[rev-vdW-DF2] IrCp(CO)2 adsorbed on Ir(211) precovered with 7.7 CO per nm², 1.82 nm² cell (remark: an adsorbate's ring lies on the surface, and has nearly left its metal; an adsorbed state may be short-lived): shortest Ir(adsorbate)–Ir(surface) bond length = 2.61 Å, d_min(C–Ir), adsorbate C to surface Ir = 2.05 Å, longest carbon-carbon bond length in the adsorbate = 1.51 Å, longest Ir–C bond in the adsorbed species = 2.32 Å, longest C–O bond in the adsorbed species = 1.18 Å